Computed values

[PBEsol ΔSCF on r2SCAN+rVV10 geometries] GaAs(110) with one OH on each surface Ga atom and one H on each surface As atom, surface As atom (bonded to H and 3 Ga; 1.6 Å below the surface's top heavy atom; one of 6 alike) (remark: its lab check passed, but had no case like this; the surface is metastable, as it has a lower form; its calibration, in a metal, may not carry over): As 3d5/2 binding energy (referenced to the vacuum level, calibrated to one measured line) = 46.31 eV
[r2SCAN ΔSCF on r2SCAN+rVV10 geometries] Mo(110)-(2×1)-O (θ = 1/2, 3-fold hollow sites), As atom (bonded to 3 H, and to Mo of the surface) of intact adsorbed AsH3, coverage 0.89 per nm² (remark: its lab check passed, but had no case like this; its calibration, in a metal, may not carry over; at best metastable, as a reacted form is lower): As 3d5/2 core-level binding energy relative to EF (calibrated against one experimental peak) = 42.62 eV
[RPBE ΔSCF on r2SCAN+rVV10 geometries] CoSi2(111) (bare, Si-Co-Si termination), As atom (bonded to 3 H, and to Co of the surface) of intact adsorbed AsH3, coverage 0.91 per nm² (remark: its lab check passed, but had no case like this; its calibration, in a metal, may not carry over): As 3d5/2 core-level binding energy relative to EF (calibrated against one experimental peak) = 42.54 eV
[r2SCAN ΔSCF on r2SCAN+rVV10 geometries] clean W(110) surface, As atom (bonded to 4 W of the surface) of reacted AsH3 (split into As (on W) and 3 × H (on W)), coverage 0.88 per nm² (remark: its lab check passed, but had no case like this; its calibration, in a metal, may not carry over; other products may be lower): As 3d5/2 core-level binding energy relative to EF (calibrated against one experimental peak) = 40.19 eV
[r2SCAN ΔSCF on r2SCAN+rVV10 geometries] pristine (010) facet of Pnma NiSi (smallest lattice constant b), As atom (in AsH; bonded to H, and to Si and 2 Ni of the surface) of reacted AsH3 (split into AsH (on Ni and Si) and 2 × H (on Si)), coverage 0.89 per nm² (remark: its lab check passed, but had no case like this; the thin slab distorts; the surface is metastable, as it has a lower form; its calibration, in a metal, may not carry over; other products may be lower): As 3d5/2 core-level binding energy relative to EF (calibrated against one experimental peak) = 40.91 eV
[r2SCAN ΔSCF on r2SCAN+rVV10 geometries] bare NiAl(110), As atom (bonded to 3 H, and to Ni of the surface) of intact adsorbed AsH3, coverage 1.08 per nm² (remark: its lab check passed, but had no case like this; its calibration, in a metal, may not carry over; at best metastable, as a reacted form is lower): As 3d5/2 core-level binding energy relative to EF (calibrated against one experimental peak) = 42.65 eV